{"compound": "CoCl2", "system": "sheet, +1% uniaxial strain along a shortest lattice vector", "method": "SevenNet-0 (machine-learned potential)", "strain energy E_s [meV atom⁻¹]": 0.406, "uniaxial membrane stress (negative in compression) [N/m]": 0.360}
{"compound": "GeSc2SeTe3", "space_group": "Imm2", "method": "DFT-PBE", "volume [Å³/atom]": 28}